DFT results

Formula  Symmetry  Theory  Result
Ni2CrSe4  Imma, #74  DFT (r2SCAN)  local magnetic moment on Cr 2.75 μB
Na4Y3NpS8  R-3m  DFT (r2SCAN)  local magnetic moment on Np 3.61 μB